Calculated properties

hybrid DFT (HSE06) predicts that TmBi2S4Br (P4/mmm) has a magnetic moment of 0.2 Bohr magnetons per atom.